Computed values

Task: estimate the harmonic transition-state theory on r2SCAN+rVV10//rev-vdW-DF2 result for the reaction Mo(CH2CHCH2)Cp(CO)2* → MoCp(CO)2* + CH2CHCH2* on Mo(110) precovered with 1.1 (Cp) per nm² (1.75 nm² of surface per periodic cell) (remark: the same calculation in rev-vdW-DF2 missed its lab check on clean surfaces' barriers; the saddle has no imaginary mode on a rigid slab; may be too fast, as any rise to the separated fragments isn't counted).
Answer: common logarithm of the reaction probability per surface collision from the gas phase at 300 °C, layer blocking not included 0.0

Task: estimate the scalar-relativistic ωB97M-V result for an isolated pair of neutral Cs and Bi atoms (lowest electronic state found, relative to the separate atoms) (remark: not checked against measurements; lacks spin-orbit coupling, which matters here).
Answer: V(r = 1.2 Å) 180.1 eV, V(r = 1.3 Å) 124.0 eV, V(r = 1.4 Å) 86.69 eV, V(r = 1.5 Å) 61.08 eV, V(r = 1.6 Å) 43.14 eV and V(r = 1.8 Å) 21.37 eV